First-principles data

Compound & Space group & Theory & Reflectance (λ = 450 nm) [%] & Reflectance (λ = 550 nm) [%] & Reflectance (λ = 633 nm) [%] & Reflectance (λ = 650 nm) [%] \\
\hline
Fe2VY & #123 & r2SCAN meta-GGA & 56 & 57 & 59 & 59 \\
InSr & #51 & r2SCAN meta-GGA & 64 & 56 & 54 & 54 \\
Pd2LaAsP & #129 & r2SCAN meta-GGA & 45 & 44 & 40 & 41 \\
CaMgIr4 & F-43m & r2SCAN meta-GGA & 74 & 65 & 71 & 71 \\